A neutral Rh-on-Mg antisite (12-fold site) in Mg2ZrRh (space group C2/m) (32-atom cell) was studied in DFT-HSE06, where its electronic DOS in a window of about ±0.4 eV centered on the Fermi energy equals 0.447 states/eV per atom.